With HSE06, we obtain for orthorhombic NaCdP [Pnma] a calculated bandgap of 0.9 eV.